{"formula": "Y2BiO2(001)/silver tetrafluoroaurate (100) interface", "xc": "r2SCAN+rVV10", "shortest nearest-neighbour distance across the interface [angstrom]": 2.25, "interface dipole potential [eV]": -2.67}
{"formula": "BaMg2As2(0001)/potassium hexachloropalladate(IV) (111) interface", "xc": "r2SCAN+rVV10", "work of separation [J m⁻²]": 0.85, "shortest nearest-neighbour distance across the interface [angstrom]": 2.30, "interface dipole potential [eV]": -1.86}
{"formula": "barium antimonate (10-12)/bismuth germanate (100) interface", "xc": "r2SCAN+rVV10", "work of separation [J m⁻²]": 1.34, "shortest nearest-neighbour distance across the interface [angstrom]": 1.76, "interface dipole potential [eV]": 0.06}
{"formula": "P3121 BaZnO2(01-12) on I41/amd Mg2NF(001)", "xc": "r2SCAN+rVV10", "work of separation [J m⁻²]": 1.26, "shortest nearest-neighbour distance across the interface [angstrom]": 1.92, "interface dipole potential [eV]": -0.08}
{"formula": "pentatitanium trisilicide (0001)/silicon(111) interface", "xc": "r2SCAN+rVV10", "shortest nearest-neighbour distance across the interface [angstrom]": 2.38}
{"formula": "In0.8125Al0.125Ga0.0625Sb/In0.9375Al0.0625As0.3125Sb0.6875 interface on In0.75Ga0.25Sb(001)", "xc": "HSE06 + SOC", "remark": "a layer has next to no gap", "conduction band offset ΔEc (positive if lower in the first layer) [eV]": -0.390, "valence band offset ΔEv (positive if lower in the second layer) [eV]": 0.073, "calculated energy gap of the first layer [eV]": 0.301, "calculated energy gap of the second layer [eV]": -0.016}
{"formula": "amorphous scandium oxide/silicon(001) interface", "xc": "r2SCAN with hybrid band edges", "remark": "a learned potential made the glass; this method failed its lab check", "VBO (hole barrier) [eV]": 3.00, "barrier from the valence band of the semiconductor to the conduction band of the insulator [eV]": 2.77}
{"formula": "Pm-3m TmAu(110) on F-43m CdS(110)", "xc": "r2SCAN+rVV10", "remark": "this method failed a lab check: work of separation", "work of separation [J m⁻²]": 1.62}
{"formula": "film of rhodium(111) on corundum-type gallium oxide (0001)", "xc": "r2SCAN+rVV10 with HSE06 band edges", "ΦBn [eV]": 1.87}
{"formula": "trinickel silicide (111)/strontium hydride bromide (001) interface", "xc": "r2SCAN+rVV10", "remark": "this method failed a lab check: work of separation", "work of separation [J m⁻²]": 0.53}
{"formula": "platinum disulfide/indium monoselenide van der Waals heterostructure", "xc": "r2SCAN+rVV10 with HSE06 band edges", "conduction band offset ΔEc (positive if lower in the bottom layer) [eV]": -0.175}
{"formula": "amorphous zirconia/largely disordered BaLa interface", "xc": "DFT-r2SCAN", "remark": "a learned potential made the glass; this method failed its lab check", "gate electrode EWF [eV]": 3.585}
{"formula": "Yb3Si5/O-terminated diamond(110) contact", "xc": "r2SCAN with HSE06 band edges", "remark": "this method failed its lab check", "ΦBn [eV]": 2.49, "ΦBp [eV]": 2.81}
{"formula": "titanium monosilicide (001)/cubic cadmium selenide (110) interface", "xc": "r2SCAN+rVV10", "shortest nearest-neighbour distance across the interface [angstrom]": 2.45, "interface dipole potential [eV]": -0.63}
{"formula": "interstitial sodium at a graded SiO2/Si(001) interface", "case": "1.69×10¹⁴ per cm²", "xc": "DFT-HSE06", "remark": "energies inside the insulator are largely the cost of charging the slab; a lone dopant may differ; an idealized interface; this method failed its lab check", "relative energy of an interstitial in bulk silicon (main interface site as zero) [eV]": 2.60, "interstitial site energy at the interface, referenced to the main interface site [eV]": 0.00}
{"formula": "KNbO3/Ba0.5Sr0.5HfO3 on BaSn0.5Ti0.5O3(001)", "xc": "a dielectric-dependent hybrid + SOC", "valence band offset ΔEv (positive if lower in the second layer) [eV]": 0.544, "calculated energy gap of the first layer [eV]": 2.772, "calculated energy gap of the second layer [eV]": 5.998}